## ordered Mg₀.₂₅Cd₀.₂₅Zn₀.₅S in P3m1, +3% axial strain along [0001] at fixed cross-section
PBE0@PBE results
calculated direct band gap: 3.307 eV

## ordered MgS₀.₂₅Se₀.₇₅ in Pm, -2.4% [001] uniaxial strain
r²SCAN results
calculated direct band gap: 3.445 eV

## SnGeSeTe in R3m
rVV10 results
calculated direct band gap: 0.494 eV

## CdI2-type stannic selenide, -1.5% [11̄00] uniaxial strain
GW (G0W0@PBE) results
calculated direct band gap: 1.469 eV
expt.: unstrained SnSe2 (CdI2 type (C6), P-3m1): smallest direct gap 1.62 eV (direct transition, optical absorption)